[r2SCAN+U] Ba2SrMnTc2O9 in R-3m: highest magnetic moment on any atom = 2.48 Bohr magnetons, Js = 0.00 T, FM stabilisation energy against the most favourable competing order = -369 meV per magnetic atom
[DFT-r2SCAN] Mn4SeS3 in Imm2, #44: formation enthalpy = -1.0 eV per atom
[PBE+U] Ru4Co3CuO12 in Im-3, #204: net magnetization = 0.0 μB per atom
[DFT-r2SCAN] Be3WN4 in Pmn21: mass density = 6.23 g/cc, formation energy with respect to competing phases = -10 meV per atom, crystal binding energy relative to isolated atoms = 5.79 eV per atom
[spin-polarised G0W0 from HSE06 (with PBE+U's spin-orbit coupling added)] CrAsO4 in I41md, start: HSE06: SOC-corrected G₀W₀ bandgap (HSE06 starting point) = 2.59 eV, conduction band edge spin splitting (HSE06+G0W0 with SOC) = 0.00 eV, E(lowest empty d) − E_CBM (G₀W₀/HSE06 + SOC) = 2.05 eV
[DFT-PBE] Mn2WB4 in Immm, #71: calculated band gap = 0.0 eV
[DFT-r2SCAN] LiNaS in P4/nmm, #129: mass density = 1.97 g/cc, formation energy with respect to competing phases = -10 meV per atom, crystal binding energy relative to isolated atoms = 3.27 eV per atom
[DD-r2SCANH with spin-orbit coupling] SrBa2Cl6 in Immm, #71: calculated band gap = 8.5 eV
[DFT-r2SCAN] Pb2Ni2Ca13 in I4/mmm, #139: atomic volume = 32 Å³ per atom
[DFT-r2SCAN] Os4HfGd in F-43m, #216: mass density = 17.53 g/cc, formation energy with respect to competing phases = 138 meV per atom, crystal binding energy relative to isolated atoms = 7.39 eV per atom, DOS at EF = 0.55 per eV per atom
[DFT-r2SCAN] CuSiO3 in Pmma: mass density = 3.98 g/cc, formation energy with respect to competing phases = 52 meV per atom, crystal binding energy relative to isolated atoms = 5.48 eV per atom
[r2SCAN+rVV10 fit to orders] CrSCl in Pmma, #51, transition: Néel: Curie-Weiss temperature from energy mapping = -509 K, magnon bandwidth from energy mapping = 141 meV, spin-wave velocity (total-energy mapping) = 38.0 km s⁻¹
[DFT-r2SCAN] alpha-CrF4: net magnetization = 0.0 μB per atom
[r2SCAN+rVV10] cubic ReK2Br6: bulk modulus B = 19 GPa
[r2SCAN+rVV10] Ba2LiNaF6 in Fm-3m, #225: net magnetization = 0.0 μB per atom
[DFT-r2SCAN] La2RuP2 in P4/nmm: atomic volume = 24 Å³ per atom
[DFT-HSE06] SnPbS2 in P21/m, #11: calculated lowest direct bandgap = 1.56 eV
[DFT-HSE06] InCsF4 in P4/mmm, #123: atomic volume = 20 Å³ per atom
[DFT-r2SCAN] Si3N4 in Pbam, #55: formation enthalpy = -1.2 eV per atom [expt.: Si3N4 (β, P63): formation enthalpy = -852 kJ/mol]
[DFT-r2SCAN] CaIr3B2 in P6/mmm: net magnetization = 0.0 μB per atom
[PBE0] HfMgO3 in C2/m, #12: formation enthalpy = -3.2 eV per atom
[r2SCAN+rVV10] Rb3CrMn2P3 in Cmme: formation enthalpy = -0.6 eV per atom
[DFT-r2SCAN] cubic GeTe: mass density = 6.23 g/cc, crystal binding energy relative to isolated atoms = 3.07 eV per atom [expt.: density = 6.14 g/cm³ (halite); GeTe (R3m): cohesive energy = 589 kJ/mol, or 3.05 eV per atom (heats of formation)]
[DFT-r2SCAN] YbEuAs in I4/mmm, #139: calculated band gap = 0.0 eV
[DFT-r2SCAN] Li3Cs3SbAs in R3m, #160: mass density = 3.44 g/cc, formation energy with respect to competing phases = 50 meV per atom, crystal binding energy relative to isolated atoms = 2.15 eV per atom
[r2SCAN+D4] tetragonal BiOBr in P4/nmm, #129: formation enthalpy = -1.3 eV per atom [expt.: formation enthalpy = -297 kJ/mol, or -1.03 eV/atom]
[r2SCAN+U] MnNaK2Br6 in P21/c, #14: calculated band gap = 0.3 eV
[PBEsol against the same mixture] NaK2IF2 in P4/mmm, #123, compare: mixture: formation energy with respect to competing phases (PBEsol) = 24 meV per atom
[DFT-HSE06] Tl2TeCl6 in Fm-3m, #225: calculated band gap = 3.2 eV
[DFT-PBEsol] Zr2NaS4 in R-3m, #166: formation enthalpy = -1.6 eV per atom
[DFT-PBE] alpha-RbAlF4 in P4/mbm: bulk modulus B = 40 GPa
[DFT-r2SCAN] A15 AlMo3: mass density = 8.64 g/cc, formation energy with respect to competing phases = -128 meV per atom, crystal binding energy relative to isolated atoms = 5.38 eV per atom, DOS at EF = 0.43 per eV per atom [expt.: density = 8.619 g/cm³ (X-ray)]